Computed values

With r²SCAN with HSE06 band edges, we obtain for Mo on ZnO(10-10) (remark: this method failed its lab check) a φ<sub>Bn</sub> of -0.04 eV and a φ<sub>Bp</sub> of 2.54 eV.
Calculations on Si→As substitution at the NiSi(100)/Si(111) junction interface (1.3×10¹⁴ per cm²) with DFT (r2SCAN) (remark: a nearly equal site gives another shift; an idealized interface; this method failed its lab check) yield an electron Schottky barrier height of 0.26 eV and a Φ<sub>Bp</sub> of 0.51 eV.
Calculations on a TiAlN<sub>2</sub>(001) [rock salt (100)]/LaBr<sub>3</sub>(10-11) Schottky contact with r²SCAN+rVV10 with HSE06 band edges (remark: this method failed a lab check: a barrier's change between two metals on one substrate) yield a φ<sub>Bn</sub> of 0.59 eV and a φ<sub>Bp</sub> of 3.81 eV.
With r²SCAN with HSE06 band edges, we obtain for the NiGe/InAlP<sub>2</sub>(110) interface (remark: this method failed a lab check: a barrier's change between two contacts on one III–V crystal; this method failed a lab check: a barrier's change between two nitrides or other such compounds on Si or Ge) a φ<sub>Bn</sub> of 0.97 eV and a φ<sub>Bp</sub> of 1.26 eV.
With r²SCAN with HSE06 band edges, we obtain for the YRh<sub>2</sub>/AlGaN<sub>2</sub>(10-10) interface (remark: this method failed its lab check) a φ<sub>Bn</sub> of 2.45 eV and a φ<sub>Bp</sub> of 1.74 eV.
Calculations on 1L-GeSe/Nb<sub>2</sub>CS<sub>2</sub> with r²SCAN+rVV10 with HSE06 band edges (remark: this method failed a lab check: a barrier's change between two contacts, against spectra) yield a φ<sub>Bn</sub> of 1.801 eV and a φ<sub>Bp</sub> of 0.069 eV.
With r²SCAN with HSE06 band edges, we obtain for the Gd/3C-SiC(001) interface (remark: this method failed its lab check; 4f levels left out) a φ<sub>Bn</sub> of 0.49 eV and a φ<sub>Bp</sub> of 1.73 eV.
With r²SCAN+rVV10 with HSE06 band edges, we obtain for Pm-3m Ti3InN(100) on P63/mmc AgAlO2(10-10) (remark: this method failed a lab check: a barrier's change between two metals on one substrate) a φ<sub>Bn</sub> of 0.65 eV and a φ<sub>Bp</sub> of 2.22 eV.
Calculations on a hexagonal YSi<sub>2</sub>(10-10)/RuSi(110) Schottky contact with r²SCAN+rVV10 with HSE06 band edges (remark: this method failed a lab check: a barrier's change between two metals on one substrate) yield a φ<sub>Bn</sub> of 0.41 eV and a φ<sub>Bp</sub> of 0.29 eV.
Calculations on a ScS(100)/RuAl<sub>2</sub>(101) Schottky contact with r²SCAN+rVV10 with HSE06 band edges (remark: this method failed a lab check: a barrier's change between two metals on one substrate) yield a φ<sub>Bn</sub> of 0.84 eV and a φ<sub>Bp</sub> of -0.24 eV.
Calculations on an In(101)/Ho<sub>2</sub>O<sub>2</sub>Se(0001) Schottky contact with r²SCAN+rVV10 with HSE06 band edges (remark: this method failed a lab check: a barrier's change between two metals on one substrate; 4f levels left out) yield a φ<sub>Bn</sub> of 1.37 eV and a φ<sub>Bp</sub> of 1.60 eV.
With r²SCAN with hybrid band edges, we obtain for amorphous GeO<sub>2</sub> deposited on 1L-WS<sub>2</sub> (remark: a learned potential made the glass; this method failed its lab check) a conduction band offset (CBO, barrier for electrons) of 0.341 eV and a valence band offset (VBO, barrier for holes) of 4.214 eV.
With r²SCAN+rVV10 with HSE06 band edges, we obtain for a body-centered cubic W(110)/Ge(110) Schottky contact (remark: this method failed a lab check: a barrier's change between two metals on one substrate) a φ<sub>Bn</sub> of 0.48 eV and a φ<sub>Bp</sub> of 0.19 eV. In the lab, W on Ge shows a Schottky barrier for electrons of 0.48 eV (300 K, n-type, highest reported value).
With r²SCAN with HSE06 band edges, we obtain for the NbRh<sub>3</sub>/6H-SiC(000-1) interface (remark: this method failed its lab check) a φ<sub>Bn</sub> of 0.57 eV and a φ<sub>Bp</sub> of 2.34 eV.
With r²SCAN+rVV10 with HSE06 band edges, we obtain for a TiSi<sub>2</sub>(010) (Cmcm)/MgMoN<sub>2</sub>(0001) Schottky contact (remark: this method failed a lab check: a barrier's change between two metals on one substrate) a φ<sub>Bn</sub> of 1.55 eV and a φ<sub>Bp</sub> of -0.27 eV.
Calculations on the ScPd<sub>3</sub>/AlN(000-1) interface with r²SCAN with HSE06 band edges (remark: this method failed its lab check) yield a φ<sub>Bn</sub> of 2.31 eV and a φ<sub>Bp</sub> of 3.30 eV.